DFT results

Q: What does HSE06 (partly with r²SCAN force constants) + T-matrix give for substitutional Hf on the Si site in 3C-SiC (space group F-43m) (neutral charge state) (remark: not checked against measurements; from a small supercell, whose images affect the defect strongly)?
A: The lowest resonant phonon-scattering frequency (sharp or broad, from the scattering phase shifts) is 3.6 THz.

Q: What does r²SCAN + T-matrix give for substitutional In on the Ga site in GaN (neutral charge state) (remark: not checked against measurements)?
A: The lowest resonant phonon-scattering frequency (sharp or broad, from the scattering phase shifts) is 3.8 THz.

Q: What does PBEsol (partly with r²SCAN force constants) + T-matrix give for a vacancy on O's site in rutile GeO2 (space group P42/mnm) (neutral) (remark: not checked against measurements; a lower structure may have been missed; this charge state may not be the stable one)?
A: The lowest resonant phonon-scattering frequency (sharp or broad, from the scattering phase shifts) is 2.8 THz.

Q: What does HSE06 (partly with r²SCAN force constants) + T-matrix give for La on Ga's site in β-Ga2O3 (space group C2/m) (octahedral Ga site, neutral) (remark: not checked against measurements)?
A: The lowest resonant phonon-scattering frequency (sharp or broad, from the scattering phase shifts) is 1.5 THz.

Task: estimate the PBEsol (partly with r²SCAN force constants) + T-matrix result for substitutional Pb on the In site in rhombohedral ZnInGaO4 (space group R3m) (ordered host, defect in charge state +1) (remark: not checked against measurements; the defect's scattering is probably a little low; a charged defect's resonance can depend on the cell's size; the real, disordered material conducts heat much less well).
Answer: lowest resonant phonon-scattering frequency (sharp or broad, from the scattering phase shifts) 2.1 THz

Task: estimate the PBEsol (partly with r²SCAN force constants) + T-matrix result for substitutional F on the O site in monoclinic HfO2 (three-coordinate oxygen site, defect charge -1) (remark: not checked against measurements; the defect's scattering is probably a little low; a charged defect's resonance can depend on the cell's size; the change in the bonds probably reaches beyond the atoms calculated; the host's anharmonic force constants fit less well than usual; sensitive to a small gap between the defect's levels).
Answer: lowest resonant phonon-scattering frequency (sharp or broad, from the scattering phase shifts) 6.5 THz

Task: estimate the r²SCAN + T-matrix result for substitutional F on the As site in zinc-blende BAs (charge-neutral defect, F displaced from the lattice site after relaxation) (remark: not checked against measurements).
Answer: lowest resonant phonon-scattering frequency (sharp or broad, from the scattering phase shifts) 3.4 THz

Q: What does PBEsol (partly with r²SCAN force constants) + T-matrix give for a substitutional O atom in diamond (C) (net charge +2 e) (remark: not checked against measurements; from a small supercell, whose images affect the defect strongly)?
A: The lowest resonant phonon-scattering frequency (sharp or broad, from the scattering phase shifts) is 8.2 THz.

Task: estimate the HSE06 (partly with r²SCAN force constants) + T-matrix result for substitutional Rh on the Si site in beta-Si3N4 (net charge +1 e) (remark: not checked against measurements; the defect's scattering is probably a little low; a charged defect's resonance can depend on the cell's size; this method makes the pure crystal's conductivity far too high).
Answer: lowest resonant phonon-scattering frequency (sharp or broad, from the scattering phase shifts) 3.3 THz

Q: What does r²SCAN + T-matrix give for substitutional Na on the B site in zinc-blende BP (space group F-43m) (charge state +1, 1 unpaired electron, off-center Na) (remark: not checked against measurements; leaves out scattering by the defect's spin or reorientation; rough, as its spin state depends on the k-points; rough, as an atom is too loosely held to be harmonic; its structure depends on the supercell's size)?
A: The lowest resonant phonon-scattering frequency (sharp or broad, from the scattering phase shifts) is 1.4 THz.

Q: What does HSE06 (partly with r²SCAN force constants) + T-matrix give for a C interstitial in InP (charge-neutral, N↑ − N↓ = 2) (remark: not checked against measurements; leaves out scattering by the defect's spin or reorientation; rough, as an atom is too loosely held to be harmonic)?
A: The lowest resonant phonon-scattering frequency (sharp or broad, from the scattering phase shifts) is 1.5 THz.

Q: What does HSE06 (partly with r²SCAN force constants) + T-matrix give for substitutional Sb on the Mg site in MgO (net charge -1 e) (remark: not checked against measurements; the defect's scattering is probably a little low; a charged defect's resonance can depend on the cell's size)?
A: The lowest resonant phonon-scattering frequency (sharp or broad, from the scattering phase shifts) is 1.8 THz.

Q: What does HSE06 (partly with r²SCAN force constants) + T-matrix give for P on Al's site in alpha-Al2O3 (space group R-3c) (neutral) (remark: not checked against measurements)?
A: The lowest resonant phonon-scattering frequency (sharp or broad, from the scattering phase shifts) is 6.2 THz.

Task: estimate the HSE06 (partly with r²SCAN force constants) + T-matrix result for H on N's site in BN (space group F-43m) (charge +2) (remark: not checked against measurements; the defect's scattering is probably a little low; a charged defect's resonance can depend on the cell's size; from a small supercell, whose images affect the defect strongly; rough, as a distortion around the defect is nearly unstable).
Answer: lowest resonant phonon-scattering frequency (sharp or broad, from the scattering phase shifts) 11 THz

Task: estimate the HSE06 (partly with r²SCAN force constants) + T-matrix result for interstitial Co in zinc-blende GaAs (space group F-43m) (charge +1, 2 unpaired electrons) (remark: not checked against measurements; the defect's scattering is probably a little low; a charged defect's resonance can depend on the cell's size; leaves out scattering by the defect's spin or reorientation).
Answer: lowest resonant phonon-scattering frequency (sharp or broad, from the scattering phase shifts) 3.6 THz

Q: What does HSE06 (partly with r²SCAN force constants) + T-matrix give for an Au interstitial in zinc-blende Ge0.5Si0.5 (ordered host, defect in charge state +1) (remark: not checked against measurements; the real, disordered material conducts heat much less well; rough, as an atom is too loosely held to be harmonic)?
A: The lowest resonant phonon-scattering frequency (sharp or broad, from the scattering phase shifts) is 0.82 THz.

Task: estimate the r²SCAN + T-matrix result for substitutional B on the Zn site in ZnSe (net charge +1 e) (remark: not checked against measurements; the defect's scattering is probably a little low; a charged defect's resonance can depend on the cell's size).
Answer: lowest resonant phonon-scattering frequency (sharp or broad, from the scattering phase shifts) 3.1 THz

Q: What does HSE06 (partly with r²SCAN force constants) + T-matrix give for a vacancy on N's site in wurtzite AlN (space group P63mc) (charge +3) (remark: not checked against measurements; the defect's scattering is probably a little low; a charged defect's resonance can depend on the cell's size; a lower structure may have been missed; this charge state may not be the stable one)?
A: The lowest resonant phonon-scattering frequency (sharp or broad, from the scattering phase shifts) is 6.3 THz.

Q: What does r²SCAN + T-matrix give for substitutional P on the Zn site in ZnO (net charge +3 e) (remark: not checked against measurements; the defect's scattering is probably a little low; a charged defect's resonance can depend on the cell's size)?
A: The lowest resonant phonon-scattering frequency (sharp or broad, from the scattering phase shifts) is 2.1 THz.

Task: estimate the HSE06 (partly with r²SCAN force constants) + T-matrix result for substitutional B on the Sn site in rutile SnO2 (-1 charge state, B relaxes to an interstitial-like position next to the vacated site) (remark: not checked against measurements; the defect's scattering is probably a little low; a charged defect's resonance can depend on the cell's size).
Answer: lowest resonant phonon-scattering frequency (sharp or broad, from the scattering phase shifts) 3.1 THz

Task: estimate the r²SCAN + T-matrix result for substitutional W on the Al site in cubic AlP (defect charge +1, spin magnetic moment 2 μB) (remark: not checked against measurements; the defect's scattering is probably a little low; a charged defect's resonance can depend on the cell's size; leaves out scattering by the defect's spin or reorientation).
Answer: lowest resonant phonon-scattering frequency (sharp or broad, from the scattering phase shifts) 2.4 THz

Task: estimate the HSE06 (partly with r²SCAN force constants) + T-matrix result for substitutional N on the O site in wurtzite BeO (space group P63mc) (neutral charge state with 1 unpaired electron) (remark: not checked against measurements; leaves out scattering by the defect's spin or reorientation).
Answer: lowest resonant phonon-scattering frequency (sharp or broad, from the scattering phase shifts) 16 THz

Q: What does PBEsol (partly with r²SCAN force constants) + T-matrix give for a substitutional O atom in Si (q = -1, S = 1/2, O displaced into an interstitial-vacancy-like configuration) (remark: not checked against measurements; leaves out scattering by the defect's spin or reorientation; from a small supercell, whose images affect the defect strongly; rough, as an atom is too loosely held to be harmonic; sensitive to a small gap between the defect's levels)?
A: The lowest resonant phonon-scattering frequency (sharp or broad, from the scattering phase shifts) is 2.2 THz.